DFT results

* tetragonal Y5PSe4 (No. 139): r²SCAN 400–700 nm absorption cross section per volume of a sphere in water in the small-particle limit 33 μm²/μm³, 700–1350 nm absorption cross section per volume of a sphere in water in the small-particle limit 9.6 μm²/μm³
* BaRh2AsP (I4mm): r²SCAN 400–700 nm absorption cross section per volume of a sphere in water in the small-particle limit 17 μm²/μm³, 700–1350 nm absorption cross section per volume of a sphere in water in the small-particle limit 9.6 μm²/μm³